According to r²SCAN+rVV10, RbNdS₂(10-14) (R-3m) covered by Au(111) (Fm-3m) (remark: this method failed a lab check: work of separation) has a work of separation (WoS) of 0.800 J m⁻². According to r²SCAN+rVV10 with HSE06 band edges, the LaOBr(001) (P4/nmm)/AlP(110) (F-43m) heterojunction has a valence band lineup (film measured from the substrate) of -1.53 eV and a conduction band lineup (film measured from the substrate) of 1.23 eV. At the r²SCAN+rVV10 level, LuCoC₂ (Amm2) shows a modulus of elasticity in shear of 111 GPa and a Young's modulus (Y) of 280 GPa. According to HSE06+SOC, the In₀.₄₃₇₅Al₀.₄₃₇₅Ga₀.₁₂₅As₀.₅P₀.₁₂₅Sb₀.₃₇₅/Hg₀.₂₅Zn₀.₅₆₂₅Cd₀.₁₈₇₅S₀.₃₇₅Te₀.₆₂₅ interface, pseudomorphic on InP(110) (remark: this method failed a lab check: barrier for electrons) has a conduction band lineup (second layer measured from the first layer) of -0.269 eV. At the r²SCAN+rVV10 level, Fm-3m ThN(100) on Pbca ZnAs(100) shows a shortest distance across the interface of 3.01 Å and an interface dipole potential step ΔV of -2.64 eV. At the r²SCAN+rVV10 level, K₂Se(110) (Fm-3m) covered by TiAl₃(112) (I4/mmm) (remark: this method failed a lab check: work of separation) shows a work of separation (WoS) of 0.685 J m⁻². According to r²SCAN+rVV10 with HSE06 band edges, Ag(001)/polar orthorhombic hafnia-structured HfO₂(100) has an electron injection barrier of 1.77 eV. At the r²SCAN+rVV10 with HSE06 band edges level, the SrNb₂O₆(010) (P2₁/c)/CsPbCl₃(110) (Pm-3m) heterojunction shows a valence band lineup (film measured from the substrate) of -2.50 eV and a conduction band lineup (film measured from the substrate) of 0.460 eV. At the r²SCAN+rVV10 level, InS(010) (Pnnm) covered by Ag(110) (Fm-3m) (remark: this method failed a lab check: work of separation) shows a work of separation (WoS) of 1.15 J m⁻². According to r²SCAN+rVV10, BaMg₂As₂(0001) (P-3m1) covered by Ga₂AsP(100) (P-4m2) [zincblende (110)] has a work of separation (WoS) of 0.888 J m⁻², a shortest distance across the interface of 2.45 Å and an interface dipole potential step ΔV of 1.40 eV. At the r²SCAN with HSE06 band edges level, the BaIn/a-SiO₂ interface (remark: a learned potential made the glass; doubtful) shows a hole injection barrier of 6.36 eV. At the r2SCAN meta-GGA level, LaSi (Cmcm) shows a maximum local magnetic moment of 0.16 Bohr magnetons, a net magnetization of 0.00 T, an abs(P(EF)) of 0.00 % and a lowest energy among non-FM spin configurations, referenced to FM of -14 meV per magnetic atom. At the r²SCAN+rVV10 level, R-3m Ti5Al2C3(0001) on Fm-3m La(100) shows a work of separation (WoS) of 2.32 J m⁻², a shortest distance across the interface of 2.66 Å and a contact potential difference Φ(film) − Φ(substrate) of 1.95 eV. According to r²SCAN+rVV10, AlGaAs₂(001) (P-4m2) [zincblende (100)] covered by WC(10-10) (P-6m2) has a shortest distance across the interface of 1.97 Å and an interface dipole potential step ΔV of 1.34 eV. At the r²SCAN+rVV10 with HSE06 band edges level, Fm-3m Ag(111) on I-42d SiO2(001), fit 3 (remark: this method failed a lab check: a barrier's change between two metals on one substrate) shows an electron injection barrier of 3.74 eV and a hole injection barrier of 4.09 eV. Experimentally, Ag on SiO2 (amorphous) has a Schottky barrier for electrons of 4.15 eV (film, zero oxide field, internal photoemission). According to r²SCAN+rVV10, Ti₃AlC₂(0001) (P6₃/mmc) covered by Ti₃O(0001) (P-31c) has a work of separation (WoS) of 4.35 J m⁻², a shortest distance across the interface of 2.15 Å and a contact potential difference Φ(film) − Φ(substrate) of -0.807 eV. According to r²SCAN+rVV10, PdCoO₂(0001) (R-3m) covered by TaSi₂(0001) (P6₄22), fit 2 has a work of separation (WoS) of 6.06 J m⁻², a shortest distance across the interface of 2.41 Å and a contact potential difference Φ(film) − Φ(substrate) of -0.138 eV. According to r²SCAN+rVV10 with HSE06 band edges, the PbF₄(001) (I4/mmm)/Ga₂O₃(100) (C2/m) heterojunction has a valence band lineup (film measured from the substrate) of -2.84 eV and a conduction band lineup (film measured from the substrate) of -3.25 eV. At the r2SCAN meta-GGA level, Zn on ZnTe(001) shows an interfacial energy γ of 0.691 J m⁻². According to r²SCAN+rVV10 with HSE06 band edges, I4/mmm TiAl3(001) on C2/c Ba2ZnO3(001) (remark: this method failed a lab check: a barrier's change between two metals on one substrate) has an electron injection barrier of 1.02 eV and a hole injection barrier of 3.45 eV. At the r²SCAN+rVV10 level, MoSe₂(0001) (P6₃/mmc) covered by Cs₂PtC₂(10-10) (P-3m1) shows a work of separation (WoS) of 0.305 J m⁻², a shortest distance across the interface of 3.74 Å and an interface dipole potential step ΔV of -2.38 eV. At the r²SCAN+rVV10 level, CsGeI₃(11-20) (R3m) covered by C(110) (Fd-3m) shows a shortest distance across the interface of 2.04 Å. At the r²SCAN+rVV10 with HSE06 band edges level, WSSe/MoSSe bilayer (remark: this method failed a lab check: barrier for holes) shows a valence band lineup (bottom layer measured from the top layer) of -0.355 eV. At the r2SCAN meta-GGA level, Nb₄O₅ (Cmmm) shows a B0 of 229 GPa.